First-principles data

[r2SCAN] cubic La2O3 (Ia-3), S on O's site: distance from the S atom to its nearest neighbour, O (charge +6) = 1.53 Å, displacement of the S atom from the lattice site (charge +6) = 2.61 Å, distance from the S atom to its nearest neighbour, O (charge +2) = 1.71 Å, displacement of the S atom from the lattice site (charge +2) = 1.80 Å, distance from the S atom to its nearest neighbour, La (charge 0) = 2.68 Å, displacement of the S atom from the lattice site (charge 0) = 0.47 Å